Simulation summary

When InGa3Al2P6 in C2 is calculated with MACE-MPA-0 (machine-learned potential) (remark: without LO-TO splitting), the highest Γ-point phonon frequency is 417 cm^-1.
We ran PET-MAD-S 1.6 (machine-learned potential) on Cd2Hg3S3Se2 in Imm2 (remark: without LO-TO splitting) and found that its highest Γ-point phonon frequency is 254 cm^-1.
When Sc3Hf4Zr4 in Immm is calculated with DFT-PBEsol (remark: without LO-TO splitting), the highest Γ-point phonon frequency is 190 cm^-1.
We ran DFT-PBEsol on Sc5IrZn4 in P4/mmm (remark: without LO-TO splitting) and found that its highest Γ-point phonon frequency is 274 cm^-1.